Task: estimate the r2SCAN result for MnInAlS$_4$ (manganese indium aluminum sulfide) (space group I-4, No. 82).
Answer: frequency of the lowest-lying optical mode 92 1/cm

Task: estimate the r2SCAN+rVV10 result for Ge2Sb2Se5 (space group P-3m1).
Answer: density ρ 5.81 g/cm³, E$_{compound}$ − E$_{competing}$ phases 41 meV/atom and cohesive energy of the solid 3.25 eV/atom

In experiments on Y2W3O12 (Pbcn), the formation enthalpy is -4740 kJ/mol.
Q: What does r2SCAN give for orthorhombic yttrium tungstate (space group Pbcn, No. 60)?
A: The formation energy per atom is -2.85 eV/atom.

Measurements on NbB (Cmcm) find a density of 7.5 g/cm³ (theoretical (X-ray) density).
Q: What does r2SCAN give for CrB-type niobium monoboride?
A: The density ρ is 7.54 g/cm³, the E$_{compound}$ − E$_{competing}$ phases is -49 meV/atom, the cohesive energy of the solid is 7.16 eV/atom and the density of states at the Fermi level is 0.23 per eV per atom.